In2O3(111) (bixbyite, hydroxylated, 3.4 bridging OH/nm²), band of the bend of OH bonded to three In (the lower in wavenumber of 2 such; one mode per cell) at the reacting site before the step O-H* + MoO2Cl2 → O-MoO2Cl* + HCl, A_cell = 1.8 nm² by PBEsol (remark: not checked against measurements) => infrared intensity per cell for polarization perpendicular to the surface 0.8 km/mol
Si(001)-(2×1):H surface (termination intact outside the sites involved), band of the antisymmetric Si-H stretch of SiH3 bonded to Ge (4 modes per cell) at the reacting site after the step Si2H6(g) → SiH3* + SiH3* (at neighbouring atoms of two dimers in one row (bare Ge and bare Ge)), A_cell = 2.4 nm² by rev-vdW-DF2 (remark: not checked against measurements; the product may have lower forms) => infrared intensity per cell for polarization perpendicular to the surface 20 km/mol
OH-covered monoclinic HfO2(-111) (2.3 terminal OH nm⁻², 2.3 bridging OH nm⁻²), band of the O-H stretch of hydrogen-bonded OH bonded to two Hf (2 modes per cell) at the reacting site before the step OH* + EtSH → SEt* + H2O, A_cell = 1.3 nm² by PBEsol (remark: not checked against measurements) => infrared intensity per cell for polarization perpendicular to the surface 91 km/mol
clean Si0.75Ge0.25(001)-2×1, band of the Si-Si stretch of SiH3 bonded to Si (mixed with the motion of the slab's own bonds; one mode per cell) at the reacting site after the step SiH4(g) → SiH3* + H* (at the two atoms of one dimer (bare Si and bare Si)), A_cell = 2.4 nm² by PBEsol (remark: not checked against measurements; the product may have lower forms) => infrared intensity per cell for polarization perpendicular to the surface 0.2 km/mol
SiO2 (amorphous, surface OH: 4.1 nm⁻²), band of the bend of OH bonded to Si (the 3rd highest in wavenumber of 4 such; one mode per cell) at the reacting site after the step O-H* + O-MoCl4* → (O)2MoCl3* + HCl (earlier: MoCl5 binds at O-H and loses Cl as HCl), A_cell = 1.5 nm² by PBEsol (remark: not checked against measurements; one small patch, and a learned potential made the glass; the product may have lower forms) => infrared intensity per cell for polarization perpendicular to the surface 18 km/mol
H-saturated Ge(100)-2×1 (two H per dimer, one on each Ge), band of the C-H stretch of CH3 bonded to N (the higher in wavenumber of 2 such; 2 modes per cell) at the reacting site after the step Ge-H* + SiMe3(NMe2) → Ge-NMe2* + SiHMe3, A_cell = 1.3 nm² by r2SCAN+rVV10 (remark: not checked against measurements; this method's intensities are noisy on Si and Ge, and weak ones by twofold or more; the product may have lower forms) => infrared intensity per cell for polarization perpendicular to the surface 28 km/mol
β-phase Si3N4 (0001) surface with areal densities of 6.0 NH2/nm² and 6.0 NH/nm², band of the antisymmetric N-H stretch of weakly hydrogen-bonded NH2 bonded to Si (one mode per cell) at the reacting site after the step N-H* + SiMe2(NMe2)2 → N-SiMe(NMe2)2* + CH4, A_cell = 1.5 nm² by PBEsol (remark: not checked against measurements; the product may have lower forms; rough, from few k-points) => in-plane IR intensity per cell (x + y) 270 km/mol
Ru(0001), with a quarter layer of O in hcp hollows (2×2), band of the antisymmetric Ru-O stretch of O bonded to three Ru (8 modes per cell), A_cell = 1.0 nm² by PBEsol (remark: not checked against measurements) => infrared intensity per cell for polarization perpendicular to the surface 0.0 km/mol
InP(100)-(2×2), ending in P dimers with one H each, band of the P-H stretch of PH bonded to two In and P (4 modes per cell), 1.4 nm² cell by PBEsol (remark: not checked against measurements; rough, from few k-points) => in-plane IR intensity per cell (x + y) 8.9 km/mol
amorphous Al2O3 with 7.2 OH per nm², band of the bend of OH bonded to two Al (the 3rd highest in wavenumber of 6 such; one mode per cell), 1.1 nm² cell by PBEsol (remark: not checked against measurements; one small patch, and a learned potential made the glass) => infrared intensity per cell for polarization perpendicular to the surface 11 km/mol
AlN(10-10) passivated with one NH2 group on every outermost Al and one H atom on every outermost N, band of the rock of NH2 bonded to Al (mixed with the wag of NH2 bonded to Al; the lower in wavenumber of 2 such; 4 modes per cell) at the reacting site after the step N-H* + HfCl4 → N-HfCl3* + HCl, A_cell = 0.9 nm² by PBEsol (remark: not checked against measurements; the product may have lower forms; less sure, as it couples to atoms that were held; rough, from few k-points) => in-plane IR intensity per cell (x + y) 410 km/mol
GaN(10-10) passivated with one NH2 group on every outermost Ga and one H atom on every outermost N, band of the symmetric N-H stretch of weakly hydrogen-bonded NH2 bonded to Ga (6 modes per cell), A_cell = 1.0 nm² by r2SCAN+rVV10 (remark: not checked against measurements) => infrared intensity per cell for polarization perpendicular to the surface 0.1 km/mol